Calculated properties

Compound  Space group  Theory  Density of states N(E) averaged over approximately EF ± 0.2 eV [states/eV per atom]  Mean Fermi velocity ⟨vF⟩ [10⁵ m/s]
cubic Ag-Al compound Ag3Al  Pm-3m  SCAN  0.283  12.31